DFT results

free-standing ZrO2 slab (parent phase: tetragonal P42/nmc, orientation: (001), cation layers: 2), H2O adsorbed on both surfaces at 2 per 26 Å² each, indexed to lattice parameters 3.6, 3.6 and 5.2 Å | HSE06 on r2SCAN+rVV10 geometries (remark: the same calculation in r2SCAN+rVV10 missed its lab check; it may have no barrier to the lower form; only metastable) | surface formation energy (mean of both faces, relative to the crystal and free H2O at 0 K): 0.12 J/m² | integral adsorption energy per H2O, starting from the uncovered film (negative for exothermic uptake): -0.846 eV
a free-standing (100) film of 6 cation layers cut from antipolar orthorhombic (Pbca) Hf0.5Zr0.5O2, indexed on a 10.0 × 5.2 × 5.1 Å cell, Hf and Zr in alternate planes, with 2 × (O added as a peroxide) on each face per 27 Å² cell | one-shot HSE06 on r2SCAN+rVV10 orbitals and geometries (remark: not checked against measurements) | surface formation energy (mean of both faces, relative to the crystal and free O2 at 0 K): 2.18 J/m² | excess energy over the bulk monoclinic (P21/c) polymorph and free O2 molecules at 0 K: 656.2 meV per cation | ΔE_bulk of the parent phase relative to the m-phase (P21/c): 54.8 meV per cation
unsupported 6-cation-layer slab model of the rutile (P42/mnm) GeO2 (101) surface, in-plane lattice constants optimized, areas taken before relaxation, unpassivated | PBEsol on r2SCAN+rVV10 geometries (remark: not checked against measurements) | surface formation energy (mean of both faces): 1.63 J/m² | E − E_bulk(rutile, P42/mnm): 391.7 meV per cation | absolute electrostatic potential energy difference between the vacuum regions on either side of the slab: 0.00 eV
freestanding (111)-oriented cubic fluorite CeO2 (Fm-3m) film 5 cation layers thick, surface peroxide formed by adding 2 O to each face of the 51 Å² cell | r2SCAN+rVV10 (remark: not checked against measurements) | surface formation energy (mean of both faces, relative to the crystal and free O2 at 0 K): 1.24 J/m² | energy with respect to fluorite-type bulk (Fm-3m) and isolated O2 molecules at 0 K: 395.3 meV per cation | ΔE per O added as peroxide (from bare film + O2, ΔE < 0 favourable): 0.297 eV | absolute electrostatic potential energy difference between the vacuum regions on either side of the slab: 0.00 eV | ionisation energy change ΔIE from the bare film (bulk band-edge reference, two-face average): 0.80 eV
iridium (Ir) in No. 225, (320) surface, off-cut from (110), not reconstructed | GGA-PBEsol (remark: not checked against measurements) | surface formation energy: 3.47 J/m²
4-cation-layer (0001) free-standing slab of La2O3 in the hexagonal P-3m1 phase, 1 substitutions of 2 N for 3 O on each face per 53 Å² cell, 2×2 supercell, hkl referred to 3.9 × 3.9 × 6.1 Å | one-shot HSE06 on r2SCAN+rVV10 orbitals and geometries (remark: not checked against measurements) | surface formation energy (mean of both faces, relative to the crystal and free NH3 and H2O at 0 K): 2.81 J/m² | energy relative to the bulk hexagonal (P-3m1) phase and free NH3 and H2O at 0 K: 1169.4 meV per cation | total energy change from the clean film per replacement of 3 O by 2 N, with NH3 uptake and H2O release (exothermic if negative): 6.946 eV | ionisation energy change ΔIE from the bare film (bulk band-edge reference, two-face average): -0.30 eV
free-standing HfO2 slab (parent phase: tetragonal P42/nmc, orientation: (110), cation layers: 6), atomic oxygen chemisorbed as peroxide, 2 per side in each 26 Å² surface cell, axes of the 3.6 × 3.6 × 5.2 Å cell | one-shot HSE06 on r2SCAN+rVV10 orbitals and geometries (remark: not checked against measurements; it may have no barrier to the lower form; only metastable) | surface formation energy (mean of both faces, relative to the crystal and free O2 at 0 K): 2.02 J/m² | excess energy over the bulk monoclinic (P21/c) polymorph and free O2 molecules at 0 K: 702.9 meV per cation
freestanding Al2O3 thin film with (001) surfaces and 6 cation layers derived from the bulk θ structure (C2/m), indexed using lattice constants 11.8 × 2.9 × 5.6 Å, uncoated, variable-cell relaxation in plane, as-cut area basis | PBEsol on r2SCAN+rVV10 geometries (remark: not checked against measurements) | surface formation energy (mean of both faces): 1.89 J/m²
isolated ZnO(0001) slab of 7 cation planes built from the P6_3mc wurtzite phase, 2×2 supercell, 2 OH⁻ adsorbed on the positive surface and as many H⁺ on the negative surface per 36 Å² cell | PBEsol on r2SCAN+rVV10 geometries (remark: not checked against measurements) | surface formation energy (mean of both faces, relative to the crystal and free H2O at 0 K): 0.46 J/m² | relative energy (bulk P63mc wurtzite plus free H2O at 0 K set to zero): 74.4 meV per cation | H2O uptake energy of the bare film, normalised to the number of charge pairs placed on its faces (negative if favourable): -2.861 eV
a free-standing (10-10) film of 10 cation layers cut from α (corundum, R-3c) Ga2O3, indexed on a 5.0 × 5.0 × 13.4 Å cell, with 7 H2O taken up on each face per 67 Å² cell | LDA on r2SCAN+rVV10 geometries (remark: the same calculation in r2SCAN+rVV10 missed its lab check) | surface formation energy (mean of both faces, relative to the crystal and free H2O at 0 K): -1.04 J/m² | integral adsorption energy per H2O, starting from the uncovered film (negative for exothermic uptake): -1.735 eV